We ran GGA-PBEsol on Re substituting for Pd in L12 PdCu3 (space group Pm-3m) (1 in 8) and found that its substitution energy is 2.5 eV.